Compound & Case & Method & Remark & Result \\
\hline
C-doped BP (F-43m, 3.12% of B sites substituted, 1.3×10²¹ cm⁻³) & periodic array of neutral dopants, at the undoped r2SCAN lattice, no spin-orbit coupling & TASK on r²SCAN geometries & the same calculation in HSE06 missed its lab check & calculated change in the gap between the host-like VBM and CBM on doping -0.056 eV \\
amorphous In-Zn oxide (In:Zn = 1:3) & O atom (bonded to 1 In and 3 Zn; 3.87 Å from the defect) at an O vacancy holding two H (charge 0; as two H on metals; the missing O was bonded to 1 In and 3 Zn; nearest metals In at 2.0 Å, Zn at 2.1 Å, Zn at 2.1 Å, Zn at 2.3 Å and In at 3.3 Å) & DFT-r2SCAN & such values missed their lab check; a learned potential made the glass & electric quadrupole coupling constant C_Q of the O-17 nucleus -1.91 MHz; electric field gradient asymmetry parameter 0.89 \\
diffusion of the pair of substitutional Cl and a vacancy on Al sites along the coincidence interface of Al3Sc(111) with N-terminated WC-type TaN(0001) & matched at 1:4 surface cells, rotated by 0°, TaN strained by -1.6% and -1.6% & DFT-PBEsol & the same calculation in r2SCAN missed its lab check; an idealized interface; a lower path may exist & E$_m$ along [10$\bar{1}$] 1.66 eV; E$_m$ along [$\bar{1}$2$\bar{1}$] 1.66 eV; excess migration barrier over bulk for the easiest direction 0.15 eV; migration barrier in the easiest direction minus the bulk's, plus the segregation energy -0.84 eV \\
amorphous In-Ga mixed oxide with a molar In-to-Ga ratio of 1:5 & O atom (bonded to 3 Ga at 1.83 to 1.95 Å) (the 2nd highest in coupling of 3 such), defect-free, quenched sample 7 & LAK on r²SCAN geometries & such values missed their lab check; a learned potential made the glass & electric quadrupole coupling constant C_Q of the O-17 nucleus 5.26 MHz \\
H at an N vacancy near the interface of hexagonal BN with monolayer MoS$_2$ & 1.8 Å into the h-BN from interface 1 & HSE06+D3(BJ) & one site in one model; its depth differs with its charge & total spin moment in charge state 0 0.00 Bohr magnetons; nearest-neighbour distance of the H atom (H–B), q = 0 1.191 Å; IAO atomic charge of H for the defect in charge state 0 -0.01 e \\
Sn_Mg-doped MgZnO$_2$ (Pmc2_1, 3.12% of Mg sites, 6.6×10^20 cm^-3) & ordered alloy, periodic array of neutral dopants, at the undoped r2SCAN lattice, no spin-orbit coupling & TASK on r²SCAN geometries & not checked against measurements & calculated first moment of the Sn s gap-state energy referenced to the VBM 1.71 eV; calculated bottom of the Sn s in-gap level, above E$_{VBM}$ 1.66 eV; calculated top of the tin s level in the band gap relative to the valence band maximum 1.72 eV; occupation fraction of the Sn s-derived gap state 100 %; Sn share of the in-gap Sn s level 29 % \\
α-Ga$_2$O$_3$ (R-3c) doped with Zr on 1.56% of the Ga sites (6.5×10²⁰ cm⁻³) & periodic array of neutral dopants, at the undoped r2SCAN lattice, no spin-orbit coupling & TASK on r²SCAN geometries & the same calculation in HSE06 missed its lab check & calculated change in the gap between the host-like VBM and CBM on doping 0.050 eV \\
unpassivated Pd(111) surface & reaction WF6 → WF5* + F* (dissociative adsorption), 1.05 nm² cell & rev-vdW-DF2//r²SCAN+rVV10 & r2SCAN+rVV10 missed its lab check on barriers; its electronic state is in doubt & transition-state energy relative to the adsorbed state 1.35 eV; TS energy vs. separated reactants 1.05 eV; reverse reaction barrier 0.32 eV; overall energy barrier (largest rise from any state to a later one) 1.35 eV \\